| Formula | System | Method | Remark | Result |
|---|---|---|---|---|
| amorphous SiO2 with 4.1 OH/nm² | H2O adsorbed on a full inhibitor layer of ethanol (bound by EtOH + OH* → C2H5O* + H2O; 3.4 per nm²), 1.45 nm² cell, gas at 10 Pa | transition-state theory on rev-vdW-DF2//r²SCAN+rVV10 | r2SCAN+rVV10 missed its lab check on layers' densities and losses; one patch of a glass that a learned potential made; the slab has a lower form | log₁₀ of the equilibrium fractional surface coverage of the undissociated molecule at 250 °C, reactions excluded -7.5 |
| amorphous Si3N4 surface with 4.3 NH2 nm⁻² and 4.3 NH nm⁻² | methoxo(methyl)bis(methylcyclopentadienyl)hafnium adsorbed on a full inhibitor layer of acetylacetone (enol) (bound by Hacac + NH2* → C5H7O2* + NH3; 3.4 per nm²), 1.16 nm² cell, gas at 10 Pa | transition-state theory on optB88-vdW//r²SCAN+rVV10 | not checked against measurements; one patch of a glass that a learned potential made; the slab has a lower form; with estimated vibrations | log₁₀ of the equilibrium fractional surface coverage of the undissociated molecule at 250 °C, reactions excluded -6.0 |
| amorphous HfO2 with 6.7 OH/nm² | HfCl4 adsorbed on a full inhibitor layer of butylphosphonic acid (bound by BuPO3H2 + OH* → PC4H10O3* + H2O; 3.3 per nm²), 1.19 nm² cell, gas at 10 Pa | transition-state theory on ωB97M-V//r²SCAN+rVV10 | not checked against measurements; it binds more strongly between the inhibitors; one patch of a glass that a learned potential made; rates may be too high at low temperature; with estimated vibrations | log₁₀ of the equilibrium fractional surface coverage of the undissociated molecule at 250 °C, reactions excluded 0.0 |
| bare tungsten(110) | (cyclopentadienyl)tris(dimethylamido)hafnium adsorbed on a full inhibitor layer of CF3COOH (bound by CF3COOH → C2OF3* + O* + ½ H2; 3.4 per nm²), 1.48 nm² cell, gas at 10 Pa | transition-state theory on r²SCAN+rVV10 | not checked against measurements; the adsorbed precursor is ionized, so this holds only at about one per cell; with estimated vibrations | log₁₀ of the equilibrium fractional surface coverage of the undissociated molecule at 250 °C, reactions excluded -3.5 |
| amorphous Al2O3 with 7.2 OH per nm² | MoCl5 adsorbed on a full inhibitor layer of benzotriazole (bound by benzotriazole + OH* → C6H4N3* + H2O; 3.6 per nm²), 1.11 nm² cell, gas at 10 Pa | transition-state theory on HSE06-D3(BJ)//r²SCAN+rVV10 | not checked against measurements; one patch of a glass that a learned potential made; the slab has a lower form; with estimated vibrations | log₁₀ of the equilibrium fractional surface coverage of the undissociated molecule at 400 °C, reactions excluded -7.4 |
| bare ruthenium(0001) | CF3C2H4SH adsorbed, 1.01 nm² cell, gas at 10 Pa | transition-state theory on rev-vdW-DF2//r²SCAN+rVV10 | this method missed its lab check on desorption | log₁₀ of the equilibrium fractional surface coverage of the undissociated molecule at 250 °C, reactions excluded 0.0 |